Within DFT (PBE), monoclinic AlGaO3 (remark: doubtful: it includes the strain energy of another functional's geometry) is found to have an energy of mixing from Ga2O3 and Al2O3 in the C2/m structure of -6.401 meV/atom.